First-principles data

## wurtzite GaN (space group P63mc), Fe on Ga's site next to interstitial Li, charge +1, spin 5/2, about Cs symmetry, nucleus: Ga with 4 N at 1.94 to 1.95 Å, 3.19 Å from the atom with the most spin
DD-PBE0 on HSE06 geometries results
⁶⁹Ga quadrupole coupling constant: -1.30 MHz
N↑ − N↓ in the atom's Voronoi cell: 0.010 electrons